DFT results

formula	symmetry	system	theory	remark	result
Si$_7$C	#215	p-type carriers	r²SCAN + spin-orbit coupling	The undoped crystal's own electrons and holes change the coefficient by 10 μV/K or more up to 10²⁰ per cm³ at 300 K, up to 10²⁰ at 600 K and up to 10²⁰ at 900 K, and the second set's often at heavier doping and lower temperature too. Those values hang on the overlap, and on giving electrons and holes the same relaxation time. r2SCAN can close a real gap. HSE06 gives these bands a gap of 0.20 eV	Seebeck coefficient at 300 K (doping 1e+18 per cm³) 40 μV/K; Seebeck coefficient at 300 K (doping 1e+19 per cm³) 44 μV/K; Seebeck coefficient at 300 K (doping 1e+20 per cm³) 65 μV/K; Seebeck coefficient at 300 K (doping 1e+21 per cm³) 39 μV/K
SbP$_3$O$_9$	#9	-	r2SCAN meta-GGA	signs depend on the cell's orientation	piezoelectric stress coefficient (e11) 0.39 C/m²; piezoelectric stress coefficient (e12) 0.57 C/m²; piezoelectric stress coefficient (e13) 0.49 C/m²; piezoelectric stress coefficient (e15) -0.37 C/m²; piezoelectric stress coefficient (e24) 0.09 C/m²; piezoelectric stress coefficient (e26) 0.09 C/m²
CuGa$_2$AsTe$_2$	#119	-	r²SCAN+rVV10	-	rms displacement at 298 K (Cu, c) 0.120 Å; rms displacement at 298 K (Cu, perpendicular to c) 0.120 Å; rms displacement at 298 K (Ga, c) 0.102 Å; rms displacement at 298 K (Ga, perpendicular to c) 0.100 Å; rms displacement at 298 K (As, c) 0.096 Å; rms displacement at 298 K (As, perpendicular to c) 0.091 Å
MnTi(PO$_4$)$_2$	#11	-	r²SCAN+U	-	mean on site force constant (Mn) 151 N/m; mean on site force constant (Ti) 396 N/m; mean on site force constant (P) 986 N/m; mean on site force constant (O) 345 N/m
MgIn$_2$SnO$_6$	#146	p-type carriers	HSE06 + spin-orbit coupling	-	Seebeck coefficient at 300 K (doping 1e+18 per cm³) 753 μV/K; Seebeck coefficient at 300 K (doping 1e+19 per cm³) 554 μV/K; Seebeck coefficient at 300 K (doping 1e+20 per cm³) 357 μV/K; Seebeck coefficient at 300 K (doping 1e+21 per cm³) 165 μV/K
KAgF$_4$	#140	electron transport	r²SCAN + spin-orbit coupling	The electrons are so heavy that they may hop rather than move in bands, which the calculation assumes	Seebeck coefficient at 600 K (doping 1e+18 per cm³) -814 μV/K; Seebeck coefficient at 600 K (doping 1e+19 per cm³) -615 μV/K; Seebeck coefficient at 600 K (doping 1e+20 per cm³) -417 μV/K; Seebeck coefficient at 600 K (doping 1e+21 per cm³) -218 μV/K
Ca2MgBiN	P4/mmm	holes	r²SCAN + spin-orbit coupling	The undoped crystal's own electrons and holes change the coefficient by 10 μV/K or more up to 10²⁰ per cm³ at 300 K, up to 10²⁰ at 600 K and up to 10²⁰ at 900 K, and the second set's often at heavier doping and lower temperature too. Those values hang on the overlap, and on giving electrons and holes the same relaxation time. r2SCAN can close a real gap. HSE06 gives these bands no gap	highest power factor over relaxation time (300 K) 2.3 ×10¹⁰ W/(m K² s); highest power factor over relaxation time (600 K) 6.4 ×10¹⁰ W/(m K² s); highest power factor over relaxation time (900 K) 13 ×10¹⁰ W/(m K² s)
Rh$_2$Al$_9$	#14	-	r2SCAN meta-GGA	-	mean phonon frequency (Rh) 181 cm-1; mean phonon frequency (Al) 244 cm-1
Li$_6$Si$_2$O$_7$	#113	-	r2SCAN meta-GGA	-	rms displacement along one axis at 0 K (Li) 0.084 Å; rms displacement along one axis at 0 K (Si) 0.041 Å; rms displacement along one axis at 0 K (O) 0.059 Å
Ca$_3$LaP$_3$	#198	at 600 K	r2SCAN meta-GGA	-	cubic forces at classical thermal displacements percent of harmonic 23; four phonon percent of heat carrying phonons scattering 11; tunnelling percent of conductivity 30
AlWO$_4$	#14	-	r²SCAN+U	without LO-TO splitting	top optical phonon 885 cm⁻¹
LaPdScSe$_3$	#11	-	HSE06 + spin-orbit coupling	-	undoped Seebeck coefficient (300 K) -61 μV/K; undoped Seebeck coefficient (600 K) -61 μV/K; undoped Seebeck coefficient (900 K) -68 μV/K